Simulation summary

crystal & system & functional & remark & mixing energy relative to isostructural MoSe₂ and WSe₂ sheets [meV atom⁻¹] \\
\hline
MoW3Se8 & sheet & WC & doubtful: it includes the strain energy of another functional's geometry & -0.928 \\
ordered Mo₀.₅W₀.₅Se₂ & sheet & GFN1-xTB (tight binding) & doubtful: the cell and its end members may not have kept one structure & -0.084 \\